Formula	Case	Functional	Remark	Transition-state energy relative to the gas-phase reactant [eV]
reaction Ru(EtCp)2* → Ru(cyclo[C(CHCH3)CHCHCHCH])(EtCp)* + H* on Ru(0001) precovered with 3.8 CO per nm²	slab area 1.59 × 10⁻¹⁴ cm² per cell	r2SCAN+rVV10//rev-vdW-DF2	the same calculation in rev-vdW-DF2 missed its lab check on clean surfaces' barriers; any barrier to entering the layer is left out	-1.76
loss of one O atom from adsorbed MoOCl₄ to the Mo(110) surface, leaving MoCl₄* and O*, at a CO precoverage of 10.7 per nm²	slab area 1.12 × 10⁻¹⁴ cm² per cell	optB88-vdW//rev-vdW-DF2	the same calculation in rev-vdW-DF2 missed its lab check on clean surfaces' barriers; the layer rearranges into a higher form than its reference, and a lower one may exist; any barrier to entering the layer is left out; only an estimate, as no saddle converged	-0.24